Within r2SCAN ΔSCF, substitutional Ga neighboring substitutional Pt in diamond cubic silicon [Fd3̄m] (charge +1, atom: Si with 1 Pt at 2.35 Å and 3 Si at 2.37 to 2.38 Å, 2.3 Å from the defect) (remark: such values missed their lab check; one k-point can split like atoms by about 0.3 eV; the frozen core may make Si's shifts 10 to 20% too large) is found to have an initial-state part of the Si 2p shift (relative to the perfect crystal) of 0.70 eV.